Formula, Space group, System, Method, Remark, A_iso(¹⁷⁷Hf) [MHz], ¹⁷⁷Hf anisotropic hyperfine parameter b (A∥ = a + 2b) [MHz]
hafnia (HfO₂), "Pca2₁, No. 29", "point defect Zr_Hf, charge -1, spin 1/2, about C1 symmetry, nucleus: Hf with 7 O at 2.04 to 2.27 Å, 3.52 Å from the atom with the most spin", PBEsol on HSE06 geometries, hardly checked against measurements for such a metal; the electron may be partly the host's own; the isotropic part lacks core polarization, 14.7, 0.46